First-principles data

Compound	Symmetry	Case	Functional	Result
AsC4P3Te2	-	ultrathin sheet	PBEsol	density of states within about 0.4 eV of the Fermi level 0.226 states/eV per atom; energy of mixing from C2As2Te and C2P2Te as such sheets -0.013 meV/atom
NaPt3B	P6/mmm	Pd substituting for Pt, 1 in 18	r2SCAN	density of states within about 0.4 eV of the Fermi level 0.271 states/eV per atom
Fe5PtNi4	P4/mmm	Mn substituting for Fe (site 2 of 3), 10% Mn	PBE	density of states within about 0.4 eV of the Fermi level 0.867 states/eV per atom; spin polarisation near the Fermi level -34.05 %; net spin moment of the cell 32.53 μB; largest spin moment on one atom 2.976 μB
CHf5N4	R-3m	neutral V_N defect (site 1 of 2), 30-atom simulation cell	PBE	density of states within about 0.4 eV of the Fermi level 0.285 states/eV per atom
PbGe	F-43m	-	PBEsol	density of states within about 0.4 eV of the Fermi level 0.154 states/eV per atom
CSi3	Cm	-	GFN1-xTB (tight binding)	density of states within about 0.4 eV of the Fermi level 0.097 states/eV per atom
AgCsF3 perovskite	-	Cl_F defect (6-fold site), x_Cl = 4.17%	PBE+D3	density of states within about 0.4 eV of the Fermi level 0.249 states/eV per atom
Fe3Ge2	P-6m2	-	LDA	density of states within about 0.4 eV of the Fermi level 0.938 states/eV per atom; spin polarisation near the Fermi level -33.24 %; largest spin moment on one atom 1.848 μB
NbSe8TaW2	Pmm2	-	PBE+D3(BJ)	density of states within about 0.4 eV of the Fermi level 0.377 states/eV per atom
Al3Th	P63/mmc	-	r2SCAN+SOC	density of states within about 0.4 eV of the Fermi level 0.464 states/eV per atom
Zr4Co7Ge6	Im-3m	-	PBE	density of states within about 0.4 eV of the Fermi level 0.535 states/eV per atom
BaO3Ta	Pm-3m	-	PBEsol	density of states within about 0.4 eV of the Fermi level 0.225 states/eV per atom; highest zone-centre vibration of the computed cell 731.9 cm⁻¹
GeSiCSn	Cm	-	LDA	density of states within about 0.4 eV of the Fermi level 0.136 states/eV per atom
Co3GeSi2Ti3	P31m	neutral Ge_Si defect, 27-atom simulation cell	vdW-DF-C09	density of states within about 0.4 eV of the Fermi level 0.728 states/eV per atom
AlBMo	C2/c	Zn_Al defect, 1 of 10 replaced	vdW-DF-C09	density of states within about 0.4 eV of the Fermi level 0.220 states/eV per atom
SbTe2	P-3m1	neutral Sb_Te defect, 27-atom simulation cell	WC	density of states within about 0.4 eV of the Fermi level 0.526 states/eV per atom
N2TiZr	P4/mmm	-	PBE	density of states within about 0.4 eV of the Fermi level 0.427 states/eV per atom
BaCaGa8	Cmmm	-	rSCAN	density of states within about 0.4 eV of the Fermi level 0.247 states/eV per atom
NbWTi2O8	Pm	-	PBEsol	density of states within about 0.4 eV of the Fermi level 0.422 states/eV per atom
alpha-Bi2Pd	-	-	r2SCAN	density of states within about 0.4 eV of the Fermi level 0.392 states/eV per atom
L12 TiZn3	Pm-3m	Zr_Ti defect, x_Zr = 25%	PBEsol	density of states within about 0.4 eV of the Fermi level 0.694 states/eV per atom
Ba2HfTaO6	P4/mmm	-	PBE	density of states within about 0.4 eV of the Fermi level 0.192 states/eV per atom; shear modulus (Hill average) 91.63 GPa; Young's modulus (Hill average) 232.7 GPa; elastic constant C11 325.5 GPa; elastic constant C12 86.59 GPa; elastic constant C13 92.71 GPa
N3NbTa2	P-62c	Sb_Ta defect (6-fold site), 1 of 12 replaced	PBEsol	density of states within about 0.4 eV of the Fermi level 0.148 states/eV per atom
fcc aluminum	-	neutral O_i defect, 27-atom simulation cell	PBE	density of states within about 0.4 eV of the Fermi level 0.387 states/eV per atom